Simulation summary

diamond cubic Si, interstitial Sc atom, charge 0, spin 3/2, about Td symmetry, nucleus: Sc with 10 Si at 2.50 to 2.79 Å, part of the defect and with the most spin by HSE06 (remark: not checked against measurements; the ground state is unsure; sensitive to the k-mesh) → quadrupole coupling eQVzz/h of ⁴⁵Sc 0.00 MHz
alpha-quartz O2Si (P3221, trigonal), Sc at the Si position, charge +1, spin 1, about C1 symmetry, nucleus: Sc with 5 O at 1.85 to 2.32 Å, part of the defect, 3.27 Å from the atom with the most spin by HSE06 (remark: not checked against measurements; a lower, rearranged state exists) → quadrupole coupling eQVzz/h of ⁴⁵Sc 37.1 MHz, field-gradient asymmetry η 0.68